the In₃PAsSb(010) surface in Imm2 (8.7 Å slab) was studied in PET-MAD-S 1.6 (machine-learned potential), where its surface energy σ equals 0.53 J/m².
Cd₅SSe₄ in R3m was studied in Stillinger-Weber (force field) (remark: without LO-TO splitting), where its ω_max(Γ) equals 358 1/cm.
The Nb_Ta⁰ defect (3-fold site) in Ta₂NbN₃ in P-6 (relative to the pure elements, supercell of 36 atoms) was studied in LDA (remark: doubtful: it includes the strain energy of another functional's geometry), where its formation energy E_f equals 0.00 eV.
PbCdSe₂ in R-3m was studied in PBE, where its calculated max. energy gap near EF equals 0.442 eV and its calculated energy separation between the highest filled and lowest empty states equals 0.442 eV.
Within LDA, the NaCl-type indium(II) telluride(001) surface (6.3 Å slab) (remark: doubtful: it includes the strain energy of another functional's geometry) is found to have a surface energy σ of 0.28 J/m².
Within HSE06, KNaAlGaTe₄ in I222 is found to have a calculated Eg of 1.53 eV.
Within PBE, Zn₂ZrTiO₆ in C2/m is found to have a theoretical density of 4.742 g cm⁻³, an average distance from each atom to its closest neighbor of 1.957 Å, a unit-cell edge length a of 12.69 Å, a lattice constant b of 3.167 Å, a length of lattice vector c of 6.720 Å and a lattice parameter β (conventional cell) of 108.4 degrees.
the SrCu₂O₃(100) surface in Cmmm (7.8 Å slab) was studied in MACE-MPA-0 (machine-learned potential), where its surface energy σ equals 0.69 J/m².
Within vdW-DF-cx, the ScAlN₂(11-20) surface in R3m (4.8 Å slab) (remark: doubtful: it includes the strain energy of another functional's geometry) is found to have a surface energy σ of 1.99 J/m².
the HfZrSi₂(010) surface in P2₁/m (5.7 Å slab) was studied in PBE, where its average distance from each atom to its closest neighbor equals 2.547 Å, its vertical distance between the film's topmost and bottommost nuclei equals 3.993 Å and its minimum atomic pair distance r_min equals 2.419 Å.
Within rSCAN, the W₃Ge₂Si₄(001) surface in C2/m (4.5 Å slab) is found to have a work function Φ of 4.91 eV.
Within PBE, the CoNiB(110) surface in Fmmm (5.4 Å slab) is found to have an electronic DOS in a window of about ±0.2 eV centered on the Fermi energy of 1.041 states/eV per atom, a spin polarization near the Fermi level of -43.53 % and a maximum atom-resolved spin moment of 1.182 μ_B.